When LaCN2Br [P21/m] is calculated with r2SCAN meta-GGA, the mean distance from the Br site to its 16 nearest neighbours is 3.365 Å.